First-principles data

1. thermal ALD of Ir on Ir(111) from Ir(acac)3, then O3, then H2, doses: 10 Pa for 2 s then 100 Pa for 10 s then 100 Pa for 10 s, with 5 s purges, acac: acetylacetonate: a mean-field microkinetic model on RPBE//rev-vdW-DF2 (worse than guessing on published processes) (remark: this model missed its lab check; the model has no sink for the precursor's carbon, so any that stays limits growth; etching; that may be false, as this functional puts deposition too far uphill; etching may be this functional's error) net Ir growth per cycle (100 °C) -1.5 atoms/nm², net Ir growth per cycle (200 °C) -5.8e+06 atoms/nm², net Ir growth per cycle (300 °C) -5.3e+06 atoms/nm², net Ir growth per cycle (400 °C) -4.9e+06 atoms/nm²